First-principles data

Crystal & Symmetry & System & Theory & Remark & Result \\
\hline
Ti5CuAl4 & P4/mmm & (101) surface, 8.3 Å film & DFT (r2SCAN) & - & surface energy 2.2 J/m2 \\
LiH4AsCO3 & P21/c & - & DFT (PBEsol) & doubtful: it includes the strain energy of another functional's geometry & formation energy -0.9 eV/atom \\
magnesium zinc aluminum germanide Mg3ZnAl3Ge2 & P-62m & - & PET-OMat-S (machine-learned potential) & - & volume 18 Å³/atom \\
magnesium manganese indium sulfide MgMnIn4S8 & R3m & substitutional Sb on the S site (Sb(S)) (next to 3 In and 1 Mg), 1 out of 16 & SCAN+rVV10 & not the ground state; doubtful: the moment doesn't fit the electron count, so bands are partly filled on this k-mesh & net spin moment of the cell 9.4 μB; largest spin moment on one atom 4.425 μB \\
intermetallic Ir8In & I4/mmm & (110) surface plane, slab thickness = 11.6 Å & DFT-LDA & doubtful: it includes the strain energy of another functional's geometry & surface energy 3.8 J/m2 \\
V4SiSb2 & I4/mcm & (101) surface plane, slab thickness = 4.2 Å & MACE-MPA-0 (machine-learned potential) & - & surface energy 1.3 J/m2 \\
Ge3Se2Te & P3m1 & substitutional I on the Se site (I(Se)) (site 1 of 2), 1 out of 8 & hybrid DFT (HSE06) & - & calculated widest gap near the Fermi level 0.741 eV; calculated gap between filled and empty levels 0.000 eV \\
intermetallic HfIrSn & - & (110)-oriented film, around 9 angstroms thick, outermost iridium swapped out for ruthenium & PBEsol+DMFT & - & calculated band gap 0.0 eV \\
Y4N2STe2 & C2/m & neutral Te monovacancy (V(Te)), 27-atom supercell & hybrid DFT (HSE06) & doubtful: the moment doesn't fit the electron count, so bands are partly filled on this k-mesh & calculated widest gap near the Fermi level 1.029 eV; calculated gap between filled and empty levels 0.000 eV; net spin moment of the cell 1 μB; largest spin moment on one atom 0.044 μB \\
defect chalcopyrite zinc gallium selenide & I-4 & substitutional Ag on the Zn site (Ag(Zn)), 1 out of 5 & PET-MAD-S 1.6 (machine-learned potential) & - & substitution energy 1.7 eV \\
thallium fluoride & - & (010)-oriented film, around 9 angstroms thick, outermost thallium swapped out for indium & HSEsol & - & calculated smallest direct gap 3.069 eV \\
ordered Sr0.8Ca0.2Te & I4/mmm & - & DFT-LDA & doubtful & electron effective mass 0.31 m_e \\
intermetallic HfPt6Ag & P4/mmm & neutral antisite Pt on the Ag sublattice (Pt(Ag)), 32-atom cell, chemical potentials of the pure elements & hybrid DFT (HSE06) & doubtful: it includes the strain energy of another functional's geometry & formation energy 0.0 eV \\
Y2CN2O2 & P-3m1 & Se substituting for N, 1 in 18 & B3LYP & - & calculated widest gap near the Fermi level 4.093 eV; calculated gap between filled and empty levels 0.000 eV; net spin moment of the cell 1 μB; largest spin moment on one atom 0.178 μB \\
ordered In0.5Ga0.5N & - & (100)-oriented film, ~8 Å thick ({11-20} of the parent hexagonal lattice), outermost In replaced by Al & HISS & - & calculated band gap 2.8 eV \\
Mo3Ru & Pm-3n & Co substituting for Ru, 25% Co & DFT (r2SCAN) & - & density of states within about 0.4 eV of the Fermi level 0.974 states/eV per atom; spin polarisation near the Fermi level -1.06 %; net spin moment of the cell 3.214 μB; largest spin moment on one atom 1.781 μB \\
intermetallic Sc2IrCoGa4 & Amm2 & (010) surface plane, slab thickness = 4.1 Å & DFT (r2SCAN) & - & calculated band gap 0.0 eV \\
lanthanum ruthenium iridium boride LaRuIrB2 & I-4m2 & (100) surface plane, slab thickness = 3.9 Å & DFT (r2SCAN) & - & density of states within about 0.2 eV of the Fermi level 0.656 states/eV per atom \\
magnesium scandium tantalum oxide Mg2ScTaO6 & R3 & neutral O monovacancy (V(O)) (site 2 of 2), 40-atom supercell & r²SCAN+D3(BJ) & - & calculated widest gap near the Fermi level 3.117 eV; calculated gap between filled and empty levels 1.582 eV \\
SnSiGe2 & Pmm2 & - & hybrid DFT (HSE06) & - & calculated widest gap near the Fermi level 0.334 eV; calculated gap between filled and empty levels 0.334 eV \\
intermetallic TaNbMoCr & F-43m & (110) surface plane, slab thickness = 6.6 Å & hybrid DFT (HSE06) & doubtful: it includes the strain energy of another functional's geometry & surface energy 2.1 J/m2 \\
MgSc2Hf & P4/mmm & (110) surface, 9.0 Å film & MGGAC & - & work function 3.4 eV \\
WPt3Cu2 & P4/mmm & - & optPBE-vdW & - & density of states within about 0.4 eV of the Fermi level 0.645 states/eV per atom \\
intermetallic Ba2Ir2AlIn7 & P2/m & - & hybrid DFT (HSE06) & - & volume 25 Å³/atom \\
copper vanadium sulfide Cu3VS4 & I-42m & neutral antisite Cu on the vanadium sublattice (Cu(V)), 32-atom cell, chemical potentials of the pure elements & revTPSS & doubtful: it includes the strain energy of another functional's geometry & formation energy 2.8 eV \\
intermetallic Pd3In & P63/mmc & (0001) surface plane, slab thickness = 20.4 Å & MS-PBEl & - & work function 4.7 eV \\
cesium magnesium zinc arsenide CsMg2Zn2As3 & P-4m2 & neutral Ar interstitial (Ar(i)), 32-atom supercell & MN15 & - & calculated widest gap near the Fermi level 2.726 eV; calculated gap between filled and empty levels 2.726 eV \\
VZnGa2 & I-4m2 & (100) surface, 5.4 Å film & PET-OMat-S (machine-learned potential) & - & surface energy 1.5 J/m2 \\
L12 titanium trialuminide & Pm-3m & (111) surface plane, slab thickness = 11.4 Å & rev-vdW-DF2 & doubtful: it includes the strain energy of another functional's geometry & surface energy 1.1 J/m2 \\
cobalt titanium sulfide CoTi2S4 & C2/m & (001) surface plane, slab thickness = 5.1 Å & HISS & - & calculated band gap 0.0 eV \\
CaAu2AgAl2 & P-3m1 & (11-20) surface, 4.4 Å film & rMS-RPBEl & - & work function 3.9 eV \\
intermetallic La2Ir3Hg & R-3m & - & r²SCAN+SOC & doubtful: it includes the strain energy of another functional's geometry & formation energy -0.6 eV/atom \\